Computed values

vdW-DF2 predicts that BH<sub>3</sub> on unpassivated, bare Rh(111) (coverage 1.01 per nm², intact) (remark: the same calculation in r2SCAN+rVV10 missed its lab check) has an adsorption energy (against half a free B2H6 molecule) of -0.80 eV.
ωB97M-V//r2SCAN+rVV10 predicts that the reaction GaH(g) → GaH* (adsorption of a growth species) on hydrogen-covered GaN(0001) (H on three top atoms in four, 1.05 nm² cell) (remark: not checked against measurements) has an adsorption energy (negative if bound) of -2.16 eV.
ωB97M-V//r2SCAN+rVV10 predicts that α-cristobalite SiO₂(101) with 4.9 Si-H per nm² and adsorbed AlCl₃ (non-dissociative adsorption, θ = 0.61 nm⁻²) (remark: not checked against measurements) has an adsorption energy (against half a free Al2Cl6 molecule) of -0.34 eV.
r2SCAN+rVV10 gives AlMe2Cl adsorbate on Si(100)-(2×1) with every dimer atom carrying one Cl (coverage 0.85 per nm², intact) (remark: not checked against measurements; at best metastable, as a reacted form is lower in r2SCAN+rVV10) an adsorption energy (against half a free [AlMe2Cl]2 molecule) of 0.32 eV.
rev-vdW-DF2//r2SCAN+rVV10 predicts that AlCl₃ on a Ge(100)-(2×1) slab whose dimers each hold one SH and one H, with all SH on the same side of the row (non-dissociative adsorption, θ = 0.78 nm⁻²) (remark: not checked against measurements) has an adsorption energy (against half a free Al2Cl6 molecule) of -0.62 eV.
r2SCAN+rVV10 predicts that AlMe3 adsorbed on fluorinated anatase TiO2(001), with 4.7 terminal F per nm² (coverage 0.78 per nm², intact) (remark: not checked against measurements; the real surface's reconstruction is left out; at best metastable, as a reacted form is lower in r2SCAN+rVV10) has an adsorption energy (against half a free Al2Me6 molecule) of -0.92 eV.
RPBE on rescaled rev-vdW-DF2 geometries gives atomic C on the Co/Si-terminated CoSi(100) surface (1.3 C atoms/nm², most stable site) (remark: the same calculation in rev-vdW-DF2 missed its lab check on pure metals; the clean slab may be magnetic) an adsorption energy (C taken from gaseous CH4 minus 2 H2, negative if exothermic) of 3.01 eV.
HSE06-D3(BJ) on r2SCAN+rVV10 geometries predicts that one H2 molecule on free-standing monolayer 1H-WSe2 with one Se vacancy in the upper face (remark: r2SCAN+rVV10 missed its lab check on the few such cases measured; the molecule can also react with the sheet) has an adsorption energy (in its physisorption well on the upper side, negative if bound) of -0.116 eV.
rev-vdW-DF2 gives H adsorbed on Si-terminated TaSi<sub>2</sub>(10-12) (1.0 H atoms/nm², most stable site) (remark: this method missed its lab check on pure metals) an adsorption energy (H taken from gaseous ½ H2, negative if exothermic) of -0.34 eV.
r2SCAN+rVV10 gives AlCl₃ on the (001) face of fluorinated monoclinic HfO₂ with 7.6 bridging F/nm² (non-dissociative adsorption, θ = 0.95 nm⁻²) (remark: not checked against measurements; one of several forms of this termination; the surface is metastable, as it has a lower form) an adsorption energy (against half a free Al2Cl6 molecule) of -1.70 eV.
rev-vdW-DF2//r2SCAN+rVV10 gives AlMe2Cl adsorbed on a free monolayer of MoSe2 (coverage 0.66 per nm², intact) (remark: not checked against measurements) an adsorption energy (against half a free [AlMe2Cl]2 molecule) of 0.11 eV.
r2SCAN+rVV10 gives one HCl molecule on free-standing monolayer h-BN with a triangular nine-atom hole (six B and three N) whose 9 rim atoms each carry one H (remark: r2SCAN+rVV10 missed its lab check on the few such cases measured; the molecule can also react with the sheet) an adsorption energy (in its physisorption well, negative if bound) of -0.470 eV.